aqueous [SnF(OH)2]⁻, trigonal pyramidal, singlet | B3LYP-D4/C-PCM with no outer waters | r(Sn–F) 2.110 angstrom | Sn–OH bond length 2.110 angstrom